Simulation summary

amorphous SiO₂ surface with 1.4 free OH/nm², etch step (*O)3Si(OH) + HF(g) → (*O)2SiF(OH) + *OH (HF breaking the Si-O back bond, with a neighbouring group of the surface as the proton's relay), initial coordination shell of the reacting Si: 4 O at 1.62, 1.63, 1.65 and 1.66 Å, scissile bond 1.63 Å, supercell area 1.45 nm²; transition-state theory on HSE06-D3(BJ)//r²SCAN+rVV10 with a ωB97M-V cluster correction (remark: r2SCAN+rVV10 missed its lab check on barriers; one patch of a glass that a learned potential made; one site of one small amorphous model; other bonds change too; the surface is metastable, as it has a lower form); log10 of the reaction rate per free site in s⁻¹ from the gas phase at 1 Torr and 25 °C: -16.4; log10 of the reaction rate per free site in s⁻¹ from the gas phase at 1 Torr and 250 °C: -8.5; log10 of the reaction rate per free site in s⁻¹ from the gas phase at 1 Torr and 600 °C: -4.2; log10 of the forward rate constant (s⁻¹) at 25 °C, starting from the adsorbed reactant: -11.7; log10 of the forward rate constant (s⁻¹) at 250 °C, starting from the adsorbed reactant: -1.6; log10 of the forward rate constant (s⁻¹) at 600 °C, starting from the adsorbed reactant: 3.7